Computed values

compound; space group; system; theory; remark; result
CaF2; Fm-3m; Zr on Ca's site; DFT (r2SCAN); -; "nearest-neighbour distance dNN of Zr (neighbour: F), charge +2 2.14 angstrom; off-center distance of the Zr dopant, charge state +2 0.00 angstrom"
Ti2PbC; P63/mmc; r2SCAN structure; DFT (PBEsol); -; "(ρ₀λ)_a, constant mean free path 9.81 ×10⁻¹⁶ Ω m²; product of bulk resistivity and electron mean free path for current along c, with constant mean free path 34.0 ×10⁻¹⁶ Ω m²; ρλ (constant λ, from direction-averaged σ) 12.9 ×10⁻¹⁶ Ω m²"
gas-phase EI fragmentation CF3OCF=CF2 + e⁻ → [CF2OCFCF2]⁺ + F + 2e⁻; -; parent molecule: perfluoro(methyl vinyl ether); r²SCAN-D4//ωB97X-D3(BJ); -; thermodynamic threshold (T = 0 K) 13.25 eV
self-trapped holes (a peroxide at charge +2) in amorphous In-Ga oxide (In:Ga = 1:5); -; on atoms within a few Å of an O site at the top of the valence band, originally bonded to Ga at 1.84 Å, Ga at 1.89 Å, Ga at 1.95 Å, Fermi level at the conduction band minimum, against the perfect film; hybrid DFT (HSE06); "a learned potential made the glass; not checked against measurements, and a related check on crystals missed; a single hole may be bound too weakly; one site in one model"; formation energy at charge +1 2.42 eV
α-Al2O3; R-3c; Hf on Al's site, charge +1, atom: Al with 6 O at 1.83 to 2.02 Å, 2.8 Å from the defect; DFT (r2SCAN); -; "ground-state Bader charge of Al 2.51 e; Al Bader charge variation ΔQ with respect to the perfect lattice 0.00 e"
Ti5Ge3; P6_3/mcm; r2SCAN structure; PBEsol + Boltzmann transport with a constant mean free path; "the same calculation in r2SCAN missed its lab check; a component's sign depends on the scattering that is assumed"; "ordinary Hall coefficient for B ∥ a and ωcτ ≪ 1 at 295 K (RH < 0 for electrons) -0.537 ×10⁻¹⁰ m³/C; RH (ordinary, B → 0, B ∥ c, T = 295 K, negative if electron-like) 2.62 ×10⁻¹⁰ m³/C; direction-averaged ordinary low-field Hall coefficient RH at 295 K (negative for electrons) 0.516 ×10⁻¹⁰ m³/C"
reaction Cu(dmap)2* → Cu(CH3N(CH3)CH2CH(CH2)O)(dmap)* + H* on Al-terminated θ-CuAl2(001) precovered with 1.6 dmap per nm²; -; 1.83 nm² cell, dmap: 1-dimethylamino-2-propoxide; rev-vdW-DF2; "this method missed its lab check on clean surfaces' barriers; the layer rearranges into a higher form than its reference, and a lower one may exist; the surface itself rearranges; a lower path, on which other bonds change too, may exist"; reaction barrier measured from the adsorbed reactant 2.34 eV
O in place of N at the 180° domain wall on (10-10) in wurtzite AlN; -; the zigzag inversion boundary IDB*, charge +1, one defect per 93 Å² of wall, wall moving held flat; PBEsol on r²SCAN+rVV10 geometries; not checked against measurements; domain-wall motion barrier without the defect, for the same wall area 2.868 eV
TiN(001)/a-ZrO2/TiN(001) (+5.2 O/nm²); -; "O atom (bonded to 4 Zr at 2.06 to 2.53 Å; 4.1 Å into the amorphous ZrO2 from the electrode's outer plane) in a stack"; r²SCAN ΔSCF; "atoms' shifts narrowly missed their lab check; one small model of the interface; the shift's zero is unsure by a few tenths of an eV"; oxygen 1s binding energy minus its average over the amorphous ZrO2 region 3 to 5.5 Å away from the metal 0.21 eV
Si(001)-(2×1) surface terminated with hydrogen except at the reaction site; -; band of the symmetric Si-H stretch of SiH3 bonded to Ge (one mode per cell) at the reacting site after the step SiH3Cl(g) → SiH3* + Cl* (at the two atoms of one dimer (bare Ge and bare Ge)), 2.4 nm² cell; rev-vdW-DF2; the product may have lower forms; mean bond length ⟨r⟩ of the stretching bonds 1.496 angstrom
HfCl4 adsorbed on hydroxylated rutile SnO2(110), with 4.7 terminal OH and 4.7 bridging OH per nm²; -; coverage 0.78 per nm², intact; r²SCAN+rVV10; -; "net Bader charge of the adsorbate -0.05 e; vacuum-level change caused by the adsorbate 1.30 eV"
amorphous SiBCN with 8% H (modelled as Si28B24N54C8H10); -; reaction Si-C + HBr → Si-Br + H-C of one molecule with one Si-C bond, lowest found in a search over such bonds; r²SCAN+rVV10; "barely checked against measurements; the glass is a bond-switching model; this glass's gap and easiest reactions may be those of defects; probably about 0.2 eV too low, to judge by coupled cluster on molecules; the molecule may have easier ways to react"; transition-state energy relative to the gas-phase molecule and pristine glass 1.04 eV
Mo/N-terminated β-Mo2N(001) with an adsorbed layer of CO; -; 1.08 nm² cell; r²SCAN+rVV10//rev-vdW-DF2; not checked against measurements; mean adsorption energy per adsorbate at 13.0 per nm² (negative values mean binding) -1.43 eV
Zr4Al3; P6/mmm; r2SCAN structure; LAK; -; "ballistic conductance per unit area across the (0001) plane 0.470 ×10¹⁵ S/m²; ballistic conductance per unit area across the (10-10) plane 0.307 ×10¹⁵ S/m²; ballistic conductance per unit area across the (11-20) plane 0.305 ×10¹⁵ S/m²; ballistic conductance per unit area across the (10-11) plane 0.448 ×10¹⁵ S/m²"
gaseous SiF3(OSiH3); -; name: trifluoro(siloxy)silane; CCSD(T)//ωB97X-D3(BJ); not checked against measurements; "vertical ionization potential 12.51 eV; adiabatic ionization energy (AIE) 11.33 eV"
α-cristobalite SiO2(101) with 4.9 single Si-OH groups per nm²; -; "etch step (*NH)2(*O)SiF + H(g) → (*NH)(*O)SiHF + *NH• (H• breaking the Si-N back bond, from the Si side; NH in place of two of the site's O neighbours), 1.63 nm² cell"; rev-vdW-DF2//r²SCAN+rVV10; not checked against measurements; energy of adsorption before the reaction step (negative if bound) -0.08 eV